First-principles data

| formula | symmetry | case | method | calculated band gap [eV] |
|---|---|---|---|---|
| Zr2MnCu | Immm | +3% biaxial strain in the (001) plane, other dimensions held | SG4 | 0.00 |